## cubic CuKCs2F6 (Fm-3m, no. 225)
r2SCAN results
maximum atomic magnetic moment μ_max: 1.22 μB
magnetization: 0.00 T
energy of the lowest non-ferromagnetic order relative to the ferromagnetic state: -1 meV per magnetic atom